r2SCAN + a Boltzmann size-effect model gives tetragonal hafnium nickel silicide (HfNi2Si2) (space group No. 139) (single-crystalline, (101) top surface, in-plane current with I ⟂ [010], specularity parameter p = 0 at all surfaces) (remark: not checked against measurements; its bulk resistivity comes from a calculation that missed its lab check) a resistivity of a 5 nm wide square wire at 295 K of 22.0 micro-ohm cm, a resistivity of a 10 nm wide square wire at 295 K of 15.6 micro-ohm cm and a resistivity of a 20 nm wide square wire at 295 K of 12.3 micro-ohm cm.
r2SCAN + a Boltzmann size-effect model predicts that β1-Cu3Al (space group Fm-3m) (averaged over orientations, single crystal with fully diffuse surfaces) (remark: not checked against measurements; its bulk resistivity comes from a calculation that missed its lab check; the phonons aren't converged; the lattice has imaginary phonons at 295 K in one or more functionals) has a resistivity of a 5 nm wide square wire at 295 K of 18.3 micro-ohm cm, a resistivity of a 10 nm wide square wire at 295 K of 11.3 micro-ohm cm, a resistivity of a 20 nm wide square wire at 295 K of 7.67 micro-ohm cm and a resistivity of a 50 nm wide square wire at 295 K of 5.54 micro-ohm cm.
r2SCAN + a Boltzmann size-effect model gives LiNi2Si (space group Fm-3m) (averaged over orientations, single crystal with fully diffuse surfaces) (remark: not checked against measurements; its bulk resistivity comes from a calculation that missed its lab check) a resistivity of a 5 nm wide square wire at 295 K of 19.9 micro-ohm cm, a resistivity of a 10 nm wide square wire at 295 K of 13.3 micro-ohm cm, a resistivity of a 20 nm wide square wire at 295 K of 9.84 micro-ohm cm and a resistivity of a 50 nm wide square wire at 295 K of 7.67 micro-ohm cm.
RPBE + a Boltzmann size-effect model gives L12-ordered CuAu3 (monocrystalline, zero surface specularity, mean over crystallographic orientations) (remark: not checked against measurements; its bulk resistivity comes from a calculation that missed its lab check) a resistivity of a 5 nm wide square wire at 295 K of 25.6 micro-ohm cm, a resistivity of a 10 nm wide square wire at 295 K of 15.4 micro-ohm cm, a resistivity of a 20 nm wide square wire at 295 K of 10.3 micro-ohm cm and a resistivity of a 50 nm wide square wire at 295 K of 7.11 micro-ohm cm.
r2SCAN + a Boltzmann size-effect model predicts that Laves phase Mg2Cu3Si (single-crystalline, (0001) top surface, in-plane current with I ⟂ [11-20], specularity parameter p = 0 at all surfaces) (remark: not checked against measurements; its bulk resistivity comes from a calculation that missed its lab check) has a resistivity of a 5 nm wide square wire at 295 K of 58.3 micro-ohm cm, a resistivity of a 10 nm wide square wire at 295 K of 33.3 micro-ohm cm and a resistivity of a 20 nm wide square wire at 295 K of 20.9 micro-ohm cm.
r2SCAN + a Boltzmann size-effect model gives tetragonal lanthanum palladium silicide (LaPd2Si2) (space group No. 139) ((111) surface orientation, [1-10] transport direction, no grain boundaries, purely diffuse surface scattering) (remark: not checked against measurements; its bulk resistivity comes from a calculation that missed its lab check) a resistivity of a 5 nm wide square wire at 295 K of 54.9 micro-ohm cm, a resistivity of a 10 nm wide square wire at 295 K of 40.4 micro-ohm cm and a resistivity of a 20 nm wide square wire at 295 K of 32.6 micro-ohm cm.
r2SCAN + a Boltzmann size-effect model predicts that orthorhombic nickel antimonide (Ni3Sb) (space group No. 59) ((011)-oriented top face, current direction [100], single-crystalline, specularity p = 0, a axis shorter than b) (remark: not checked against measurements; its bulk resistivity comes from a calculation that missed its lab check) has a resistivity of a 5 nm wide square wire at 295 K of 20.3 micro-ohm cm, a resistivity of a 10 nm wide square wire at 295 K of 14.4 micro-ohm cm and a resistivity of a 20 nm wide square wire at 295 K of 11.5 micro-ohm cm.
r2SCAN + a Boltzmann size-effect model gives tetragonal yttrium palladium silicide (YPd2Si2) (space group No. 139) (single-crystalline, (111) top surface, in-plane current with I ⟂ [1-10], specularity parameter p = 0 at all surfaces) (remark: not checked against measurements; its bulk resistivity comes from a calculation that missed its lab check) a resistivity of a 5 nm wide square wire at 295 K of 22.3 micro-ohm cm, a resistivity of a 10 nm wide square wire at 295 K of 15.8 micro-ohm cm and a resistivity of a 20 nm wide square wire at 295 K of 12.6 micro-ohm cm.
r2SCAN + a Boltzmann size-effect model predicts that tetragonal hafnium silicide (Hf2Si) (space group No. 140) ((100) surface orientation, [001] transport direction, no grain boundaries, purely diffuse surface scattering) (remark: not checked against measurements; its bulk resistivity comes from a calculation that missed its lab check) has a resistivity of a 5 nm wide square wire at 295 K of 27.1 micro-ohm cm, a resistivity of a 10 nm wide square wire at 295 K of 20.2 micro-ohm cm and a resistivity of a 20 nm wide square wire at 295 K of 16.7 micro-ohm cm.
r2SCAN + a Boltzmann size-effect model gives V2GaC MAX phase ((0001) surface orientation, [11-20] transport direction, no grain boundaries, purely diffuse surface scattering) (remark: not checked against measurements; its bulk resistivity comes from a calculation that missed its lab check) a resistivity of a 5 nm wide square wire at 295 K of 33.7 micro-ohm cm, a resistivity of a 10 nm wide square wire at 295 K of 25.3 micro-ohm cm and a resistivity of a 20 nm wide square wire at 295 K of 21.1 micro-ohm cm.
r2SCAN + a Boltzmann size-effect model predicts that δ-Pd2Al3 (space group P-3m1) ((10-11) top surface, current along [-12-10], single crystal with fully diffuse surfaces) (remark: not checked against measurements; its bulk resistivity comes from a calculation that missed its lab check) has a resistivity of a 5 nm wide square wire at 295 K of 29.9 micro-ohm cm, a resistivity of a 10 nm wide square wire at 295 K of 17.9 micro-ohm cm and a resistivity of a 20 nm wide square wire at 295 K of 11.6 micro-ohm cm.
RPBE + a Boltzmann size-effect model predicts that Heusler Ni2TaAl (single-crystalline, (110) top surface, in-plane current with I ⟂ [1-10], specularity parameter p = 0 at all surfaces) (remark: not checked against measurements; its bulk resistivity comes from a calculation that missed its lab check; the lattice has imaginary phonons at 295 K in one or more functionals) has a resistivity of a 5 nm wide square wire at 295 K of 78.5 micro-ohm cm, a resistivity of a 10 nm wide square wire at 295 K of 70.1 micro-ohm cm and a resistivity of a 20 nm wide square wire at 295 K of 66.0 micro-ohm cm.
r2SCAN + a Boltzmann size-effect model predicts that cubic intermetallic LiRhIn2 (space group No. 225) (single-crystalline, (001) top surface, in-plane current with I ⟂ [110], specularity parameter p = 0 at all surfaces) (remark: not checked against measurements; its bulk resistivity comes from a calculation that missed its lab check) has a resistivity of a 5 nm wide square wire at 295 K of 28.2 micro-ohm cm, a resistivity of a 10 nm wide square wire at 295 K of 18.0 micro-ohm cm and a resistivity of a 20 nm wide square wire at 295 K of 13.0 micro-ohm cm.
r2SCAN + a Boltzmann size-effect model gives cubic intermetallic Li2RhAl (space group No. 216) ((001) surface orientation, [110] transport direction, no grain boundaries, purely diffuse surface scattering) (remark: not checked against measurements; its bulk resistivity comes from a calculation that missed its lab check) a resistivity of a 5 nm wide square wire at 295 K of 25.0 micro-ohm cm, a resistivity of a 10 nm wide square wire at 295 K of 16.2 micro-ohm cm and a resistivity of a 20 nm wide square wire at 295 K of 11.6 micro-ohm cm.
r2SCAN + a Boltzmann size-effect model gives B2 MgAg (space group Pm-3m) ((001) top surface, current in that plane and perpendicular to [100], single crystal with fully diffuse surfaces) (remark: not checked against measurements; its bulk resistivity comes from a calculation that missed its lab check) a resistivity of a 5 nm wide square wire at 295 K of 17.7 micro-ohm cm, a resistivity of a 10 nm wide square wire at 295 K of 10.9 micro-ohm cm and a resistivity of a 20 nm wide square wire at 295 K of 7.44 micro-ohm cm.
r2SCAN + a Boltzmann size-effect model predicts that cubic Li (space group No. 229) (monocrystalline, zero surface specularity, mean over crystallographic orientations) (remark: not checked against measurements) has a resistivity of a 5 nm wide square wire at 295 K of 30.7 micro-ohm cm, a resistivity of a 10 nm wide square wire at 295 K of 20.6 micro-ohm cm, a resistivity of a 20 nm wide square wire at 295 K of 15.3 micro-ohm cm and a resistivity of a 50 nm wide square wire at 295 K of 12.0 micro-ohm cm.
RPBE + a Boltzmann size-effect model predicts that cubic lithium silver germanide (LiAg2Ge) (space group No. 225) (monocrystalline, zero surface specularity, mean over crystallographic orientations) (remark: not checked against measurements; its bulk resistivity comes from a calculation that missed its lab check) has a resistivity of a 5 nm wide square wire at 295 K of 40.7 micro-ohm cm, a resistivity of a 10 nm wide square wire at 295 K of 27.8 micro-ohm cm, a resistivity of a 20 nm wide square wire at 295 K of 21.3 micro-ohm cm and a resistivity of a 50 nm wide square wire at 295 K of 17.7 micro-ohm cm.
r2SCAN + a Boltzmann size-effect model gives ε-NiIn (single-crystalline, (10-10) top surface, in-plane current with I ⟂ [0001], specularity parameter p = 0 at all surfaces) (remark: not checked against measurements; its bulk resistivity comes from a calculation that missed its lab check) a resistivity of a 5 nm wide square wire at 295 K of 98.2 micro-ohm cm, a resistivity of a 10 nm wide square wire at 295 K of 63.9 micro-ohm cm and a resistivity of a 20 nm wide square wire at 295 K of 44.6 micro-ohm cm.
r2SCAN + a Boltzmann size-effect model predicts that V3PN (space group Cmcm) ((110) top surface, current in that plane and perpendicular to [1-10], single crystal with fully diffuse surfaces) (remark: not checked against measurements; its bulk resistivity comes from a calculation that missed its lab check; the mean free path is too short for Boltzmann transport to be reliable) has a resistivity of a 5 nm wide square wire at 295 K of 65.9 micro-ohm cm, a resistivity of a 10 nm wide square wire at 295 K of 58.5 micro-ohm cm and a resistivity of a 20 nm wide square wire at 295 K of 55.0 micro-ohm cm.
PBEsol + a Boltzmann size-effect model predicts that hexagonal intermetallic LuCd2 (space group No. 191) (single-crystalline, (11-20) top surface, in-plane current with I ⟂ [0001], specularity parameter p = 0 at all surfaces) (remark: not checked against measurements; its bulk resistivity comes from a calculation that missed its lab check; the phonons aren't converged; the lattice has imaginary phonons at 295 K in one or more functionals) has a resistivity of a 5 nm wide square wire at 295 K of 44.2 micro-ohm cm, a resistivity of a 10 nm wide square wire at 295 K of 30.6 micro-ohm cm and a resistivity of a 20 nm wide square wire at 295 K of 23.8 micro-ohm cm.
r2SCAN + a Boltzmann size-effect model gives A15 Mo3Ge (space group No. 223) ((110) surface orientation, [001] transport direction, no grain boundaries, purely diffuse surface scattering) (remark: not checked against measurements; its bulk resistivity comes from a calculation that missed its lab check) a resistivity of a 5 nm wide square wire at 295 K of 34.6 micro-ohm cm, a resistivity of a 10 nm wide square wire at 295 K of 24.5 micro-ohm cm and a resistivity of a 20 nm wide square wire at 295 K of 19.5 micro-ohm cm.
r2SCAN + a Boltzmann size-effect model predicts that 6R-CaSi2 (monocrystalline, zero surface specularity, mean over crystallographic orientations) (remark: not checked against measurements; its bulk resistivity comes from a calculation that missed its lab check) has a resistivity of a 5 nm wide square wire at 295 K of 136 micro-ohm cm, a resistivity of a 10 nm wide square wire at 295 K of 81.7 micro-ohm cm, a resistivity of a 20 nm wide square wire at 295 K of 54.0 micro-ohm cm and a resistivity of a 50 nm wide square wire at 295 K of 37.3 micro-ohm cm.
r2SCAN + a Boltzmann size-effect model predicts that half-Heusler MgNiSb ((110) surface orientation, [1-10] transport direction, no grain boundaries, purely diffuse surface scattering) (remark: not checked against measurements; its bulk resistivity comes from a calculation that missed its lab check) has a resistivity of a 5 nm wide square wire at 295 K of 31.4 micro-ohm cm, a resistivity of a 10 nm wide square wire at 295 K of 19.6 micro-ohm cm and a resistivity of a 20 nm wide square wire at 295 K of 13.7 micro-ohm cm.
r2SCAN + a Boltzmann size-effect model gives Au2ScAl (space group Fm-3m) ((001) top surface, current along [110], single crystal with fully diffuse surfaces) (remark: not checked against measurements; its bulk resistivity comes from a calculation that missed its lab check; the phonons aren't converged; the lattice has imaginary phonons at 295 K in one or more functionals) a resistivity of a 5 nm wide square wire at 295 K of 65.1 micro-ohm cm, a resistivity of a 10 nm wide square wire at 295 K of 52.9 micro-ohm cm and a resistivity of a 20 nm wide square wire at 295 K of 47.3 micro-ohm cm.
r2SCAN + a Boltzmann size-effect model gives rock salt SnAs (monocrystalline, zero surface specularity, mean over crystallographic orientations) (remark: not checked against measurements; its bulk resistivity comes from a calculation that missed its lab check; the phonons aren't converged) a resistivity of a 5 nm wide square wire at 295 K of 29.9 micro-ohm cm, a resistivity of a 10 nm wide square wire at 295 K of 19.3 micro-ohm cm, a resistivity of a 20 nm wide square wire at 295 K of 14.1 micro-ohm cm and a resistivity of a 50 nm wide square wire at 295 K of 11.2 micro-ohm cm.
r2SCAN + a Boltzmann size-effect model gives hexagonal rhenium carbide (Re2C) (space group No. 194) (monocrystalline, zero surface specularity, mean over crystallographic orientations) (remark: not checked against measurements; its bulk resistivity comes from a calculation that missed its lab check) a resistivity of a 5 nm wide square wire at 295 K of 35.2 micro-ohm cm, a resistivity of a 10 nm wide square wire at 295 K of 21.9 micro-ohm cm, a resistivity of a 20 nm wide square wire at 295 K of 15.1 micro-ohm cm and a resistivity of a 50 nm wide square wire at 295 K of 11.2 micro-ohm cm.
PBEsol + a Boltzmann size-effect model gives HfRuP (space group P-62m) ((10-10) top surface, current in that plane and perpendicular to [0001], single crystal with fully diffuse surfaces) (remark: not checked against measurements; its bulk resistivity comes from a calculation that missed its lab check; the lattice has imaginary phonons at 295 K in one or more functionals; the mean free path is too short for Boltzmann transport to be reliable) a resistivity of a 5 nm wide square wire at 295 K of 503 micro-ohm cm, a resistivity of a 10 nm wide square wire at 295 K of 462 micro-ohm cm and a resistivity of a 20 nm wide square wire at 295 K of 442 micro-ohm cm.
r2SCAN + a Boltzmann size-effect model predicts that CrB-type ScSi (space group Cmcm) ((011) top surface, current in that plane and perpendicular to [100], single crystal with fully diffuse surfaces) (remark: not checked against measurements; its bulk resistivity comes from a calculation that missed its lab check) has a resistivity of a 5 nm wide square wire at 295 K of 91.2 micro-ohm cm, a resistivity of a 10 nm wide square wire at 295 K of 58.0 micro-ohm cm and a resistivity of a 20 nm wide square wire at 295 K of 41.8 micro-ohm cm.
r2SCAN + a Boltzmann size-effect model gives L21 ScNi2Ga (single-crystalline, (110) top surface, in-plane current with I ⟂ [1-10], specularity parameter p = 0 at all surfaces) (remark: not checked against measurements; its bulk resistivity comes from a calculation that missed its lab check) a resistivity of a 5 nm wide square wire at 295 K of 32.1 micro-ohm cm, a resistivity of a 10 nm wide square wire at 295 K of 27.0 micro-ohm cm and a resistivity of a 20 nm wide square wire at 295 K of 24.4 micro-ohm cm.
RPBE + a Boltzmann size-effect model gives D0a MoNi3 (averaged over orientations, grain-boundary-free, specularity parameter 0, a shorter than b) (remark: not checked against measurements; its bulk resistivity comes from a calculation that missed its lab check) a resistivity of a 5 nm wide square wire at 295 K of 85.7 micro-ohm cm, a resistivity of a 10 nm wide square wire at 295 K of 62.7 micro-ohm cm, a resistivity of a 20 nm wide square wire at 295 K of 51.5 micro-ohm cm and a resistivity of a 50 nm wide square wire at 295 K of 45.2 micro-ohm cm.
PBEsol + a Boltzmann size-effect model predicts that V2AlC MAX phase (space group P63/mmc) (averaged over orientations, single crystal with fully diffuse surfaces) (remark: not checked against measurements; its bulk resistivity comes from a calculation that missed its lab check) has a resistivity of a 5 nm wide square wire at 295 K of 59.4 micro-ohm cm, a resistivity of a 10 nm wide square wire at 295 K of 41.2 micro-ohm cm, a resistivity of a 20 nm wide square wire at 295 K of 32.1 micro-ohm cm and a resistivity of a 50 nm wide square wire at 295 K of 26.8 micro-ohm cm.
r2SCAN + a Boltzmann size-effect model gives D022 TaNi3 (space group No. 139) ((101) surface orientation, [010] transport direction, no grain boundaries, purely diffuse surface scattering) (remark: not checked against measurements; its bulk resistivity comes from a calculation that missed its lab check) a resistivity of a 5 nm wide square wire at 295 K of 24.8 micro-ohm cm, a resistivity of a 10 nm wide square wire at 295 K of 17.4 micro-ohm cm and a resistivity of a 20 nm wide square wire at 295 K of 13.2 micro-ohm cm.